First-principles data

Within PBEsol on HSE06 geometries, a complex of Al replacing Si and the N vacancy in beta-Si<sub>3</sub>N<sub>4</sub> (P6<sub>3</sub>/m, no. 176) (charge +1, spin 1/2, on the N site with 3 Si at a mean 1.73 Å, about Cs symmetry, nucleus: N with 3 Si at 1.69 to 1.76 Å, 1.69 Å from the atom with the most spin) (remark: this charge is never the stable one) is found to have an isotropic part of the nitrogen-14 hyperfine tensor of 15.7 MHz, a nitrogen-14 anisotropic hyperfine parameter (A∥ − a)/2 of 3.04 MHz, a ¹⁴N nuclear quadrupole coupling constant of -1.87 MHz and a ∫(ρ↑ − ρ↓) dV over the atom's Voronoi cell of 0.063 electrons.

Within r²SCAN on HSE06 geometries, a complex of B replacing Al and the Al vacancy in aluminum nitride AlN (charge -2, spin 1/2, about C1 symmetry, nucleus: N with 4 Al at 1.88 to 1.90 Å, 2.91 Å from the atom with the most spin) (remark: in a test radical the isotropic part was over 25% off the all-electron value) is found to have an isotropic part of the nitrogen-14 hyperfine tensor of 3.11 MHz and a nitrogen-14 anisotropic hyperfine parameter (A∥ − a)/2 of 1.51 MHz.